r²SCAN run on Sr₃In₄Ga₂ in No. 12 finished: interband ε_2 at 0.5 eV = 41, interband ε_2 at 0.75 eV = 33, interband ε_2 at 1 eV = 21, interband ε_2 at 1.25 eV = 25, interband ε_2 at 1.5 eV = 25, interband ε_2 at 2 eV = 27
r²SCAN run on MgAu₈ in No. 139 finished: interband ε_2 at 3 eV = 8.6, interband ε_2 at 5 eV = 4.7
r²SCAN run on Y6SeS5 in C2/m finished: interband ε_2 at 3 eV = 1.5, interband ε_2 at 5 eV = 3.7
r²SCAN+U run on Ca₂NiO₄ in No. 139 finished: interband ε_2 at 3 eV = 3.5, interband ε_2 at 5 eV = 2.1
r²SCAN run on ZrNi4Al3 in R-3m finished: interband ε_2 at 0.5 eV = 113, interband ε_2 at 0.75 eV = 50, interband ε_2 at 1 eV = 29, interband ε_2 at 1.25 eV = 20, interband ε_2 at 1.5 eV = 15, interband ε_2 at 2 eV = 14
r²SCAN run on Mo₂Cr₃C₂ in No. 12 finished: interband ε_2 at 3 eV = 24, interband ε_2 at 5 eV = 13
r²SCAN run on rhombohedral chromium(III) selenide finished: interband ε_2 at 0.5 eV = 13, interband ε_2 at 0.75 eV = 11, interband ε_2 at 1 eV = 11, interband ε_2 at 1.25 eV = 8.7, interband ε_2 at 1.5 eV = 8.4, interband ε_2 at 2 eV = 7.9
r²SCAN run on ScAu₃Zn₂ in No. 164 finished: interband ε_2 at 3 eV = 9.8, interband ε_2 at 5 eV = 7.3
r²SCAN run on ordered BaAu₃Ge₀.₅Si₀.₅ in No. 12 finished: interband ε_2 at 0.5 eV = 70, interband ε_2 at 0.75 eV = 49, interband ε_2 at 1 eV = 26, interband ε_2 at 1.25 eV = 21, interband ε_2 at 1.5 eV = 19, interband ε_2 at 2 eV = 13
r²SCAN run on Pd6Ag5S in Immm finished: interband ε_2 at 0.5 eV = 74, interband ε_2 at 0.75 eV = 57, interband ε_2 at 1 eV = 39, interband ε_2 at 1.25 eV = 30, interband ε_2 at 1.5 eV = 25, interband ε_2 at 2 eV = 17
r²SCAN run on MgHfPt₂Al₂ in No. 164 finished: interband ε_2 at 0.5 eV = 79, interband ε_2 at 0.75 eV = 41, interband ε_2 at 1 eV = 19, interband ε_2 at 1.25 eV = 12, interband ε_2 at 1.5 eV = 10, interband ε_2 at 2 eV = 15
r²SCAN run on Hf₃Ti₂Sb₃ in No. 193 finished: interband ε_2 at 3 eV = 14, interband ε_2 at 5 eV = 11